Relaxed structures from a DFT study of the reaction H2S(g) → SH* + H* (dissociative adsorption) at the two atoms of one dimer (bare As and bare As) on clean AlAs(001)-c(4×4)β; the dimer is the middle one of its block

They can include metastable forms, forms that only their symmetry keeps from distorting, and reference structures, such as a clean host or a free molecule. Many lattices were held, and may come from another functional. Learned potentials proposed many of the starting structures, and made any amorphous part.

A slab (24 Al, 38 As, 14 H and 1 S atoms), relaxed in r2SCAN+rVV10 with the first 28 atoms held:
77
Lattice="11.331 0 0 0 11.331 0 0 0 27.5" pbc="T T F"
H 0.594 0.594 6
H 6.259 0.594 6
H 2.239 2.239 6
H 7.904 2.239 6
H 5.072 5.072 6
H 10.737 5.072 6
H 0.594 6.259 6
H 6.259 6.259 6
H 2.239 7.904 6
H 7.904 7.904 6
H 5.072 10.737 6
H 10.737 10.737 6
As 1.416 1.416 6.994
As 7.082 1.416 6.994
As 4.249 4.249 6.994
As 9.915 4.249 6.994
As 1.416 7.082 6.994
As 7.082 7.082 6.994
As 4.249 9.915 6.994
As 9.915 9.915 6.994
Al 2.833 0 8.41
Al 8.498 0 8.41
Al 0 2.833 8.41
Al 5.665 2.833 8.41
Al 2.833 5.665 8.41
Al 8.498 5.665 8.41
Al 0 8.498 8.41
Al 5.665 8.498 8.41
As 9.91 1.428 9.829
As 4.227 1.477 9.824
As 1.475 4.228 9.828
As 7.109 4.215 9.82
As 4.215 7.109 9.824
As 9.922 7.126 9.821
As 1.426 9.911 9.825
As 7.126 9.922 9.824
Al 5.697 0.063 11.19
Al 5.621 5.617 11.189
Al 0.056 5.697 11.192
Al 0.037 0.035 11.265
Al 2.886 2.884 11.323
Al 8.557 2.869 11.257
Al 2.864 8.56 11.255
Al 8.635 8.633 11.251
As 7.119 7.111 12.404
As 10.035 4.244 12.597
As 4.238 10.044 12.586
As 1.452 1.448 12.679
As 7.116 1.455 12.67
As 1.446 7.118 12.668
As 4.279 4.272 12.809
As 10.001 9.997 12.811
Al 5.714 8.542 13.732
Al 8.537 5.717 13.76
Al 2.872 0.054 14.141
Al 0.056 2.869 14.135
Al 8.623 0.226 14.176
Al 5.626 2.694 14.188
Al 2.696 5.627 14.17
Al 0.226 8.621 14.186
As 7.19 4.409 15.299
As 9.836 7.068 15.301
As 4.41 7.188 15.258
As 7.073 9.833 15.267
As 4.213 1.386 15.709
As 10.037 1.538 15.69
As 1.397 4.209 15.688
As 1.544 10.032 15.699
As 6.199 6.224 16.713
As 8.022 8.044 16.729
As 8.964 3.461 16.783
As 10.808 5.295 16.777
As 3.48 8.943 16.765
As 5.312 10.776 16.764
S 8.509 5.647 19.535
H 7.25 5.238 19.75
H 8.257 6.863 20.044

A slab (24 Al, 38 As, 14 H and 1 S atoms), relaxed in r2SCAN+rVV10 with the first 28 atoms held:
77
Lattice="11.331 0 0 0 11.331 0 0 0 27.5" pbc="T T F"
H 0.594 0.594 6
H 6.259 0.594 6
H 2.239 2.239 6
H 7.904 2.239 6
H 5.072 5.072 6
H 10.737 5.072 6
H 0.594 6.259 6
H 6.259 6.259 6
H 2.239 7.904 6
H 7.904 7.904 6
H 5.072 10.737 6
H 10.737 10.737 6
As 1.416 1.416 6.994
As 7.082 1.416 6.994
As 4.249 4.249 6.994
As 9.915 4.249 6.994
As 1.416 7.082 6.994
As 7.082 7.082 6.994
As 4.249 9.915 6.994
As 9.915 9.915 6.994
Al 2.833 0 8.41
Al 8.498 0 8.41
Al 0 2.833 8.41
Al 5.665 2.833 8.41
Al 2.833 5.665 8.41
Al 8.498 5.665 8.41
Al 0 8.498 8.41
Al 5.665 8.498 8.41
As 9.908 1.429 9.831
As 4.229 1.475 9.812
As 1.473 4.233 9.826
As 7.108 4.23 9.817
As 4.216 7.111 9.833
As 9.916 7.127 9.819
As 1.427 9.902 9.824
As 7.135 9.906 9.83
Al 5.694 0.055 11.174
Al 8.56 2.89 11.247
Al 5.645 5.644 11.201
Al 0.053 5.706 11.184
Al 0.02 0.009 11.262
Al 2.893 2.885 11.305
Al 2.86 8.558 11.269
Al 8.634 8.61 11.278
As 7.125 7.112 12.487
As 1.461 1.426 12.631
As 7.115 1.466 12.619
As 10.047 4.257 12.599
As 4.24 10.042 12.585
As 1.417 7.127 12.688
As 4.292 4.285 12.785
As 9.983 9.983 12.832
Al 8.566 5.7 13.819
Al 5.795 8.671 13.794
Al 2.867 0.059 14.124
Al 5.584 2.642 14.125
Al 0.078 2.834 14.083
Al 2.685 5.602 14.132
Al 8.508 0.17 14.168
Al 0.188 8.616 14.237
As 4.333 7.279 15.21
As 7.28 4.226 15.292
As 7.147 9.847 15.382
As 9.888 6.954 15.471
As 10.051 1.471 15.584
As 1.496 4.092 15.636
As 4.157 1.435 15.681
As 1.541 10.044 15.707
As 6.274 6.212 16.383
As 5.326 10.848 16.718
As 9.068 3.318 16.812
As 10.939 5.124 16.789
As 3.502 9.007 16.788
As 8.193 7.718 17.174
H 5.752 5.742 17.726
S 8.767 6.177 18.864
H 7.767 6.694 19.604

A slab (24 Al, 38 As, 14 H and 1 S atoms), relaxed in r2SCAN+rVV10 with the first 28 atoms held:
77
Lattice="11.331 0 0 0 11.331 0 0 0 27.5" pbc="T T F"
H 0.594 0.594 6
H 6.259 0.594 6
H 2.239 2.239 6
H 7.904 2.239 6
H 5.072 5.072 6
H 10.737 5.072 6
H 0.594 6.259 6
H 6.259 6.259 6
H 2.239 7.904 6
H 7.904 7.904 6
H 5.072 10.737 6
H 10.737 10.737 6
As 1.416 1.416 6.994
As 7.082 1.416 6.994
As 4.249 4.249 6.994
As 9.915 4.249 6.994
As 1.416 7.082 6.994
As 7.082 7.082 6.994
As 4.249 9.915 6.994
As 9.915 9.915 6.994
Al 2.833 0 8.41
Al 8.498 0 8.41
Al 0 2.833 8.41
Al 5.665 2.833 8.41
Al 2.833 5.665 8.41
Al 8.498 5.665 8.41
Al 0 8.498 8.41
Al 5.665 8.498 8.41
As 9.911 1.428 9.829
As 4.228 1.476 9.825
As 1.475 4.228 9.828
As 7.11 4.214 9.821
As 4.215 7.108 9.823
As 9.922 7.126 9.822
As 1.427 9.91 9.825
As 7.126 9.922 9.824
Al 5.697 0.06 11.191
Al 5.62 5.617 11.188
Al 0.056 5.697 11.194
Al 0.037 0.035 11.264
Al 2.887 2.885 11.323
Al 8.558 2.867 11.258
Al 2.864 8.558 11.256
Al 8.635 8.632 11.251
As 7.116 7.113 12.402
As 10.033 4.245 12.598
As 4.237 10.041 12.588
As 1.453 1.448 12.678
As 7.115 1.453 12.67
As 1.447 7.117 12.67
As 4.278 4.273 12.81
As 10.001 9.997 12.811
Al 5.712 8.539 13.737
Al 8.532 5.719 13.758
Al 2.872 0.052 14.142
Al 0.055 2.868 14.132
Al 8.618 0.221 14.176
Al 5.625 2.693 14.187
Al 2.699 5.629 14.176
Al 0.227 8.622 14.187
As 7.182 4.415 15.297
As 9.827 7.077 15.296
As 4.412 7.186 15.27
As 7.071 9.831 15.271
As 4.211 1.386 15.707
As 10.037 1.534 15.687
As 1.396 4.207 15.693
As 1.544 10.031 15.701
As 6.2 6.222 16.733
As 8.024 8.048 16.743
As 8.961 3.461 16.768
As 10.798 5.295 16.76
As 3.479 8.943 16.774
As 5.309 10.779 16.767
H 9.654 6.011 19.345
H 8.313 4.622 19.366
S 8.354 5.929 19.676

A slab (24 Al, 38 As, 14 H and 1 S atoms), relaxed in r2SCAN+rVV10 with the first 28 atoms held:
77
Lattice="11.331 0 0 0 11.331 0 0 0 27.5" pbc="T T F"
H 0.594 0.594 6
H 6.259 0.594 6
H 2.239 2.239 6
H 7.904 2.239 6
H 5.072 5.072 6
H 10.737 5.072 6
H 0.594 6.259 6
H 6.259 6.259 6
H 2.239 7.904 6
H 7.904 7.904 6
H 5.072 10.737 6
H 10.737 10.737 6
As 1.416 1.416 6.994
As 7.082 1.416 6.994
As 4.249 4.249 6.994
As 9.915 4.249 6.994
As 1.416 7.082 6.994
As 7.082 7.082 6.994
As 4.249 9.915 6.994
As 9.915 9.915 6.994
Al 2.833 0 8.41
Al 8.498 0 8.41
Al 0 2.833 8.41
Al 5.665 2.833 8.41
Al 2.833 5.665 8.41
Al 8.498 5.665 8.41
Al 0 8.498 8.41
Al 5.665 8.498 8.41
As 9.91 1.427 9.825
As 4.229 1.474 9.828
As 1.477 4.227 9.824
As 7.109 4.215 9.823
As 4.215 7.109 9.82
As 9.922 7.126 9.824
As 1.428 9.91 9.829
As 7.126 9.921 9.821
Al 5.698 0.055 11.193
Al 5.617 5.621 11.189
Al 0.061 5.696 11.19
Al 0.035 0.037 11.264
Al 2.886 2.886 11.323
Al 8.558 2.863 11.256
Al 2.87 8.558 11.258
Al 8.632 8.635 11.251
As 7.111 7.119 12.404
As 10.043 4.236 12.587
As 4.246 10.034 12.598
As 7.118 1.446 12.671
As 1.448 1.453 12.678
As 1.455 7.114 12.668
As 4.274 4.276 12.81
As 9.996 10.002 12.81
Al 8.538 5.711 13.732
Al 5.718 8.535 13.763
Al 2.868 0.056 14.133
Al 0.053 2.87 14.142
Al 8.622 0.227 14.189
Al 5.627 2.694 14.176
Al 2.693 5.623 14.186
Al 0.224 8.621 14.17
As 7.188 4.409 15.268
As 9.837 7.069 15.259
As 4.41 7.184 15.297
As 7.073 9.831 15.305
As 4.207 1.394 15.695
As 10.033 1.543 15.702
As 1.39 4.209 15.707
As 1.531 10.037 15.684
As 6.225 6.202 16.72
As 8.055 8.019 16.73
As 8.948 3.481 16.772
As 10.783 5.313 16.761
As 3.453 8.963 16.77
As 5.291 10.796 16.776
H 4.628 8.418 19.525
S 5.959 8.591 19.553
H 6.171 7.342 19.997
